DFT results

| Crystal | Symmetry | Functional | E<sub>form</sub> [eV atom⁻¹] |
|---|---|---|---|
| Be2 Cr1 N4 Zn1 | I-4, no. 82 | r2SCAN+rVV10 | -0.67 |
| Cr1 Rh1 | P4/mmm, no. 123 | r²SCAN | -0.15 |
| Rb4Tl3In3 | Imm2 | r2SCAN+rVV10 | -0.21 |
| Bi1 Fr1 O6 Ra1 Th1 | P4/nmm, no. 129 | r²SCAN | -2.46 |
| ordered Cs<sub>0.5</sub>Li<sub>0.5</sub>TlCl<sub>3</sub> | F-43m, no. 216 | rev-vdW-DF2 | -1.42 |
| Rh1 Sn2 Sr1 | Cmcm, no. 63 | PBE | -0.63 |
| O1 S1 Sn2 | Pmc2<sub>1</sub>, no. 26 | optB86b-vdW | -0.83 |
| Co1 Ru1 Si2 Y1 | I-4m2, no. 119 | r²SCAN | -0.86 |